CH3I adsorbed on Al-terminated γ-TiAl(110) | detailed balance with unit sticking on rev-vdW-DF2 (remark: this method missed its lab check on binding energies) | log10(k_des/s⁻¹) at 200 °C: 10.9 | log10(k_des/s⁻¹) at 300 °C: 11.5 | log10(k_des/s⁻¹) at 400 °C: 11.9
SiF4 adsorbed on Ni/Si-terminated NiSi(010) (axes b < a < c) | detailed balance with unit sticking on r²SCAN+rVV10//rev-vdW-DF2 (remark: the same calculation in rev-vdW-DF2 missed its lab check on binding energies) | log10(k_des/s⁻¹) at 200 °C: 12.5 | log10(k_des/s⁻¹) at 300 °C: 12.8 | log10(k_des/s⁻¹) at 400 °C: 12.9
AlCl on Rh(111) | detailed balance with unit sticking on r²SCAN+rVV10//rev-vdW-DF2 (remark: the same calculation in rev-vdW-DF2 missed its lab check on binding energies; the slab's lower magnetic state isn't used) | log10(k_des/s⁻¹) at 200 °C: -24.6 | log10(k_des/s⁻¹) at 300 °C: -17.6 | log10(k_des/s⁻¹) at 400 °C: -12.7
BH2N(C(CH3)(NCH(CH3)2))(CH(CH3)2) adsorbed on the Co(0001) surface | detailed balance with unit sticking on rev-vdW-DF2 (remark: this method missed its lab check on binding energies) | log10(k_des/s⁻¹) at 200 °C: -3.8 | log10(k_des/s⁻¹) at 300 °C: 0.5 | log10(k_des/s⁻¹) at 400 °C: 3.4
O3 on Ir(211) | detailed balance with unit sticking on RPBE//rev-vdW-DF2 (remark: the same calculation in rev-vdW-DF2 missed its lab check on binding energies; a stray imaginary mode, so a lower structure may lie near; some starts fell apart, so it may be short-lived) | log10(k_des/s⁻¹) at 200 °C: -15.2 | log10(k_des/s⁻¹) at 300 °C: -9.9 | log10(k_des/s⁻¹) at 400 °C: -6.2
HCN on Si-terminated NbSi2(10-12) | detailed balance with unit sticking on rev-vdW-DF2 (remark: this method missed its lab check on binding energies) | log10(k_des/s⁻¹) at 200 °C: -5.1 | log10(k_des/s⁻¹) at 300 °C: -1.2 | log10(k_des/s⁻¹) at 400 °C: 1.6
AlCl3 on Cu(111) | detailed balance with unit sticking on r²SCAN+rVV10//rev-vdW-DF2 (remark: the same calculation in rev-vdW-DF2 missed its lab check on binding energies) | log10(k_des/s⁻¹) at 200 °C: -1.4 | log10(k_des/s⁻¹) at 300 °C: 1.5 | log10(k_des/s⁻¹) at 400 °C: 3.6
N(CH3)3 adsorbed on Ru(0001) | detailed balance with unit sticking on r²SCAN+rVV10//rev-vdW-DF2 (remark: the same calculation in rev-vdW-DF2 missed its lab check on binding energies) | log10(k_des/s⁻¹) at 200 °C: 1.1 | log10(k_des/s⁻¹) at 300 °C: 3.9 | log10(k_des/s⁻¹) at 400 °C: 5.7
Ti(N(CH3)2)4 adsorbed on Si-terminated C54-TiSi2(111) | detailed balance with unit sticking on optB88-vdW//rev-vdW-DF2 (remark: the same calculation in rev-vdW-DF2 missed its lab check on binding energies) | log10(k_des/s⁻¹) at 200 °C: 2.8 | log10(k_des/s⁻¹) at 300 °C: 6.2 | log10(k_des/s⁻¹) at 400 °C: 8.6
SiCl3CH3 on Ni(111) | detailed balance with unit sticking on optB88-vdW//rev-vdW-DF2 (remark: the same calculation in rev-vdW-DF2 missed its lab check on binding energies) | log10(k_des/s⁻¹) at 200 °C: 10.1 | log10(k_des/s⁻¹) at 300 °C: 11.0 | log10(k_des/s⁻¹) at 400 °C: 11.7
N2H4 adsorbed on Mo(111) | detailed balance with unit sticking on rev-vdW-DF2 (remark: this method missed its lab check on binding energies) | log10(k_des/s⁻¹) at 200 °C: 1.8 | log10(k_des/s⁻¹) at 300 °C: 4.4 | log10(k_des/s⁻¹) at 400 °C: 6.2
adsorbed Al(CH3)F2 on Al/Ni-terminated NiAl(110) | detailed balance with unit sticking on RPBE//rev-vdW-DF2 (remark: the same calculation in rev-vdW-DF2 missed its lab check on binding energies) | log10(k_des/s⁻¹) at 200 °C: 7.7 | log10(k_des/s⁻¹) at 300 °C: 9.3 | log10(k_des/s⁻¹) at 400 °C: 10.5